Simulation summary

Cu2BeCl4 [I-42m], neutral Be monovacancy, 35-atom cell, from the pure elements; HSE06 (remark: doubtful: it includes the strain energy of another functional's geometry); formation energy E_f: 4.6 eV
Ru2BaGe2 [Fddd], (100) slab, 11.0 Å film; r²SCAN; surface energy σ: 1.4 J/m2
Li3ClI2 [Imm2], neutral Ar interstitial, 30-atom cell; GW (G₀W₀@r²SCAN); calculated largest energy gap near the Fermi level: 6.565 eV; calculated occupied-unoccupied gap: 6.565 eV
Al2Ag4La [I4/mmm]; MACE-MPA-0 (machine-learned potential); lowest optical phonon frequency at Γ (imaginary shown as negative): 19.09 cm⁻¹
NpH3 [P-3m1], La substituting for Np, 1 in 12; optPBE-vdW (remark: doubtful: it includes the strain energy of another functional's geometry); substitutional energy: -1.2 eV
cubic potassium fluorogermanate, (110) slab, 8.7 Å film; HSE06; electron affinity χ: 1.7 eV
Au8Cu [I4/mmm], (001) surface, 7.9 Å film; r²SCAN+D3(BJ) (remark: doubtful: it includes the strain energy of another functional's geometry); surface energy σ: 1.5 J/m2
CrAgSrSe3 [P2_1/m], Pb incorporated on the Ag sublattice, 1 in 4; r²SCAN; net spin magnetic moment per cell: 13 μ_B; maximum atom-resolved spin moment: 3.548 μ_B
Pt2K3O4 [Cmcm], neutral Pt monovacancy (site 1 of 2), 36-atom cell, from the pure elements; HSE06 (remark: doubtful: it includes the strain energy of another functional's geometry); formation energy E_f: 2.8 eV
AlCo4RuSi4 [Amm2]; PBEsol; heat of formation: -0.6 eV per atom
AgYSe2 [P-3m1]; PBEsol; lowest optical phonon frequency at Γ (imaginary shown as negative): 51.46 cm⁻¹
Mo2VTaS6Se2 [Pm]; rev-vdW-DF2; V/N: 18 A^3/atom
Ba2GeNAs [P2_1/m], (010) slab, 10.4 Å film; LDA; ionization potential (IP): 2.9 eV
ZnRh5Mg2B2 [P4/mbm], Cd incorporated on the Mg sublattice, 1 in 8; vdW-DF3-opt1; D(E) averaged from about 0.4 eV below to about 0.4 eV above E_F: 0.346 states/eV per atom
Zr2Ti2GeSi [P4mm], neutral Ar interstitial, 24-atom cell; HSE06; D(E) averaged from about 0.4 eV below to about 0.4 eV above E_F: 0.530 states/eV per atom
CuPt4 [I4/m], (110) slab, 8.6 Å film; v2-sregTM; D(E) averaged from about 0.2 eV below to about 0.2 eV above E_F: 1.389 states/eV per atom
NbTi3N [R-3m], W incorporated on the Nb sublattice, 1 in 7; PBEsol; substitutional energy: 0.2 eV
BiTeS [C2/m], (110) slab, 4.1 Å film; LDA (remark: doubtful: it includes the strain energy of another functional's geometry); surface energy σ: 0.3 J/m2
ZnPdYb [Pnma], (001) slab, 7.8 Å film; r²SCAN (remark: doubtful: the average over energy may be far from the value at the Fermi level itself, and can even change the other way); D(E) averaged from about 0.2 eV below to about 0.2 eV above E_F: 2.418 states/eV per atom
InAuPtY [F-43m], Li incorporated on the Au sublattice, 1 in 8; PET-OMat-S (machine-learned potential); substitutional energy: 0.0 eV
ThIrSi3 [I4mm], neutral H interstitial, 25-atom cell, from the pure elements; PBEsol; formation energy E_f: 0.7 eV
alpha-SnO [P4/nmm]; HSEsol (remark: doubtful: the result may owe much to the strain of another method's geometry); calculated band gap: 0.3 eV; vs expt.: band gap 0.7 eV (indirect, optical absorption)
Ga3In3SeTe5 [Cm], neutral Ga monovacancy (site 3 of 3), 36-atom cell, from the pure elements; PBEsol+D3 (remark: doubtful: it includes the strain energy of another functional's geometry); formation energy E_f: 2.0 eV
MnGdSi [P4/nmm], Ge incorporated on the Si sublattice, 1 in 8; PBEsol; cell parameter a: 3.911 angstrom; c: 7.064 angstrom; average distance from the dopant site to its 4 nearest neighbors: 2.467 angstrom; change in cell volume per atom: 0.421 %
Sc5CSe4 [I4/m], S incorporated on the Se sublattice, 1 in 12; HSE06; D(E) averaged from about 0.4 eV below to about 0.4 eV above E_F: 0.375 states/eV per atom
rock salt zirconium monocarbide [Fm-3m], Ge incorporated on the C sublattice, 1 in 16; HSE06; substitutional energy: 2.7 eV
In2Bi2Sb2Te9 [Cm]; r²SCAN+D3(BJ); mean interlayer distance: 10.34 angstrom
RuFrF6 [R-3m]; r²SCAN+D3(BJ); heat of formation: -2.4 eV per atom
Ir2La3 [R-3], Sr incorporated on the La sublattice (10-fold site), 5.56% Sr; PBEsol; D(E) averaged from about 0.4 eV below to about 0.4 eV above E_F: 0.744 states/eV per atom
PdHf4 [I4/mmm], (110) slab, 4.5 Å film; MVS; D(E) averaged from about 0.2 eV below to about 0.2 eV above E_F: 0.837 states/eV per atom
AgAuSc [I4mm], (110) slab, 7.4 Å film; r²SCAN; E_vac − E_F: 4.1 eV
Ge5Si2C [Cmm2]; WC (remark: doubtful); D(E) averaged from about 0.4 eV below to about 0.4 eV above E_F: 0.107 states/eV per atom